Formula; Space group; System; Theory; Remark; Result
alpha-Al2O3; R-3c; Ga on Al's site next to interstitial H, charge 0, spin 1/2, about C3 symmetry, nucleus: O with 3 Al at 1.85 to 1.95 Å, 1 Ga at 1.93 Å and 1 H at 2.07 Å, 2.07 Å from the atom with the most spin, mean of 3 alike; r2SCAN on HSE06 geometries; "this charge is never the stable one; in a test radical the isotropic part was over 25% off the all-electron value"; "a_iso(¹⁷O) -43.5 MHz; electron–nuclear dipolar coupling constant T for ¹⁷O (A∥ = A_iso + 2T) -11.7 MHz"
magnesium monoxide; No. 225; Ge-on-Mg substitution, charge +1, spin 1/2, about Oh symmetry, nucleus: O with 1 Ge at 2.08 Å and 5 Mg at 2.13 to 2.15 Å, 2.08 Å from the atom with the most spin, mean of 6 alike; r2SCAN on HSE06 geometries; "this charge is never the stable one; in a test radical the isotropic part was over 25% off the all-electron value"; "a_iso(¹⁷O) -95.4 MHz; electron–nuclear dipolar coupling constant T for ¹⁷O (A∥ = A_iso + 2T) -15.1 MHz"
β-Ga2O3; C2/m; Fe on Ga's site next to Li on Ga's site, charge -1, spin 2, on the Ga site with 4 O at a mean 1.84 Å and the Ga site with 6 O at a mean 2.00 Å, about C1 symmetry, nucleus: O with 3 Ga at 1.88 to 2.09 Å and 1 Fe at 2.01 Å, 2.01 Å from the atom with the most spin; HSE06; -; "a_iso(¹⁷O) -9.59 MHz; electron–nuclear dipolar coupling constant T for ¹⁷O (A∥ = A_iso + 2T) -2.03 MHz; ¹⁷O quadrupole coupling constant -2.10 MHz; asymmetry parameter η 0.86; integrated spin magnetization in the atom's Voronoi volume 0.042 electrons; s-projected spin magnetization within the atom's PAW sphere 0.004 electrons"
cubic indium sesquioxide; -; Be-on-In substitution, charge +1, spin 1, on the In site with 6 O at a mean 2.19 Å, about C1 symmetry, nucleus: O with 3 In at 2.14 to 2.27 Å, with the most spin, mean of 2 alike; r2SCAN on HSE06 geometries; "a lower, rearranged state exists; in a test radical the isotropic part was over 25% off the all-electron value"; "a_iso(¹⁷O) -46.5 MHz; electron–nuclear dipolar coupling constant T for ¹⁷O (A∥ = A_iso + 2T) -57.1 MHz"
ordered Hf0.5Zr0.5O2; No. 7; O vacancy defect adjacent to a Sc-on-Hf substitution, polar orthorhombic phase, Hf and Zr in alternate (001) planes, charge +2, spin 1/2, on the O site with 2 Hf and 1 Zr at a mean 2.11 Å, about C1 symmetry, nucleus: O with 1 Hf at 2.06 Å, 1 Sc at 2.10 Å and 1 Zr at 2.20 Å, 2.72 Å from the atom with the most spin; r2SCAN on HSE06 geometries; in a test radical the isotropic part was over 25% off the all-electron value; "a_iso(¹⁷O) -5.12 MHz; electron–nuclear dipolar coupling constant T for ¹⁷O (A∥ = A_iso + 2T) -5.44 MHz"
monoclinic hafnium dioxide; No. 14; S-on-O substitution adjacent to a Ca-on-Hf substitution, charge +1, spin 1/2, on the O site with 3 Hf at a mean 2.08 Å, about C1 symmetry, nucleus: O with 1 S at 1.64 Å, 2 Hf at 2.19 to 2.26 Å and 1 Ca at 2.38 Å, 1.64 Å from the atom with the most spin; r2SCAN on HSE06 geometries; "this charge is never the stable one; in a test radical the isotropic part was over 25% off the all-electron value"; "a_iso(¹⁷O) -29.9 MHz; electron–nuclear dipolar coupling constant T for ¹⁷O (A∥ = A_iso + 2T) -25.8 MHz"
zircon-type hafnium(IV) silicate; -; Si-on-Hf antisite adjacent to a F-on-O substitution, charge 0, spin 1/2, about C1 symmetry, nucleus: O with 2 Si at 1.66 to 1.70 Å and 1 Hf at 2.30 Å, 1.7 Å from the atom with the most spin; PBEsol on HSE06 geometries; -; "a_iso(¹⁷O) -55.4 MHz; electron–nuclear dipolar coupling constant T for ¹⁷O (A∥ = A_iso + 2T) -7.10 MHz; ¹⁷O quadrupole coupling constant -4.65 MHz; integrated spin magnetization in the atom's Voronoi volume 0.044 electrons"
rutile tin(IV) oxide; -; S-on-O substitution, charge +1, spin 1/2, about C2v symmetry, nucleus: O with 3 Sn at 2.07 to 2.08 Å, 2.9 Å from the atom with the most spin, mean of 4 alike; HSE06; this charge is never the stable one; "a_iso(¹⁷O) -3.21 MHz; electron–nuclear dipolar coupling constant T for ¹⁷O (A∥ = A_iso + 2T) -4.19 MHz; ¹⁷O quadrupole coupling constant 6.24 MHz; asymmetry parameter η 0.05; integrated spin magnetization in the atom's Voronoi volume 0.022 electrons; s-projected spin magnetization within the atom's PAW sphere 0.001 electrons"
argutite (germanium oxide); -; Si-on-Ge substitution adjacent to a Ga-on-Ge substitution, charge +1, spin 1, about Cs symmetry, nucleus: O with 3 Ge at 1.89 to 1.90 Å, 2.64 Å from the atom with the most spin, mean of 2 alike; HSE06; -; "a_iso(¹⁷O) -2.02 MHz; electron–nuclear dipolar coupling constant T for ¹⁷O (A∥ = A_iso + 2T) -2.77 MHz; ¹⁷O quadrupole coupling constant 7.75 MHz; asymmetry parameter η 0.18; integrated spin magnetization in the atom's Voronoi volume 0.028 electrons; s-projected spin magnetization within the atom's PAW sphere 0.001 electrons"
hexagonal lanthanum(III) oxide; -; Ge-on-La substitution, charge -2, spin 1/2, about C1 symmetry, nucleus: O with 3 La at 2.24 to 2.33 Å, 2.66 Å from the atom with the most spin; PBEsol on HSE06 geometries; this charge is never the stable one; "a_iso(¹⁷O) -6.17 MHz; electron–nuclear dipolar coupling constant T for ¹⁷O (A∥ = A_iso + 2T) -5.31 MHz; ¹⁷O quadrupole coupling constant -1.36 MHz; integrated spin magnetization in the atom's Voronoi volume 0.050 electrons"
zincite (zinc monoxide); -; Li-on-Zn substitution adjacent to a Cu-on-Zn substitution, charge 0, spin 1, about Cs symmetry, nucleus: O with 1 Cu at 1.85 Å, 2 Zn at 1.97 Å and 1 Li at 2.17 Å, 1.85 Å from the atom with the most spin; r2SCAN on HSE06 geometries; in a test radical the isotropic part was over 25% off the all-electron value; "a_iso(¹⁷O) -23.6 MHz; electron–nuclear dipolar coupling constant T for ¹⁷O (A∥ = A_iso + 2T) -17.0 MHz"
zircon-type ZrSiO4; -; P-on-Si substitution adjacent to a F-on-O substitution, charge -1, spin 1/2, about C1 symmetry, nucleus: O with 1 Si at 1.62 Å and 2 Zr at 2.12 to 2.33 Å, 2.33 Å from the atom with the most spin; PBEsol on HSE06 geometries; this charge is never the stable one; "a_iso(¹⁷O) -6.71 MHz; electron–nuclear dipolar coupling constant T for ¹⁷O (A∥ = A_iso + 2T) -0.70 MHz; ¹⁷O quadrupole coupling constant -2.59 MHz; integrated spin magnetization in the atom's Voronoi volume 0.011 electrons"
tetragonal strontium titanium oxide; No. 140; Ag-on-Ti substitution, charge -1, spin 1, about C1 symmetry, nucleus: O with 2 Ti at 1.93 to 1.98 Å and 2 Sr at 2.61 to 2.67 Å, 5.85 Å from the atom with the most spin, mean of 2 alike; HSE06; some of the distortion may be the host's own; "a_iso(¹⁷O) -2.75 MHz; electron–nuclear dipolar coupling constant T for ¹⁷O (A∥ = A_iso + 2T) -0.95 MHz; ¹⁷O quadrupole coupling constant -1.09 MHz; asymmetry parameter η 0.14; integrated spin magnetization in the atom's Voronoi volume 0.011 electrons; s-projected spin magnetization within the atom's PAW sphere 0.001 electrons"
m-zirconium oxide; -; Pd-on-Zr substitution, charge +2, spin 1, about C1 symmetry, nucleus: O with 1 Pd at 1.99 Å and 2 Zr at 2.33 to 2.45 Å, with the most spin; HSE06; a lower, rearranged state exists; "a_iso(¹⁷O) -31.3 MHz; electron–nuclear dipolar coupling constant T for ¹⁷O (A∥ = A_iso + 2T) -62.1 MHz; ¹⁷O quadrupole coupling constant -12.0 MHz; asymmetry parameter η 0.79; integrated spin magnetization in the atom's Voronoi volume 0.887 electrons; s-projected spin magnetization within the atom's PAW sphere 0.014 electrons"
rutile titanium(IV) oxide; -; Ir-on-Ti substitution, charge 0, spin 1/2, about C2h symmetry, nucleus: O with 2 Ti at 1.91 to 1.95 Å and 1 Ir at 2.02 Å, 2.02 Å from the atom with the most spin, mean of 2 alike; PBEsol on HSE06 geometries; -; "a_iso(¹⁷O) -0.69 MHz; electron–nuclear dipolar coupling constant T for ¹⁷O (A∥ = A_iso + 2T) -1.64 MHz; ¹⁷O quadrupole coupling constant -4.92 MHz; integrated spin magnetization in the atom's Voronoi volume 0.008 electrons"